Simulation summary

optB88-vdW//r2SCAN+rVV10 predicts that the reaction [C4H9S]* + Y(MeCp)3 → MeCp* + [C4H9S]Y(MeCp)2 (Y(MeCp)3 = tris(methylcyclopentadienyl)yttrium) at a full inhibitor layer of butanethiol (bound by BuSH + OH* → C4H9S* + H2O; 3.3 per nm²), less one molecule per cell, on amorphous HfO2 with 6.7 OH per nm² (1.19 nm² cell) (remark: not checked against measurements; one patch of a glass that a learned potential made; the separated products may be too high) has an energy of the separated products relative to the separated reactants of 1.80 eV.